| Compound | Case | Method | Remark | C_Q(¹⁷O) [MHz] | Quadrupolar asymmetry |
|---|---|---|---|---|---|
| non-crystalline InGaZnO4 | O atom (bonded to 1 In and 2 Ga; 2.97 Å from the defect) (the higher in coupling of 2 such) at an O vacancy holding one H (charge +1; as H on metal; the missing O was bonded to 2 In and 1 Ga; nearest metals Ga at 1.8 Å, In at 2.2 Å, In at 3.0 Å, Ga at 3.7 Å and Ga at 3.7 Å) | r²SCAN | such values missed their lab check; a learned potential made the glass | 6.11 | 0.15 |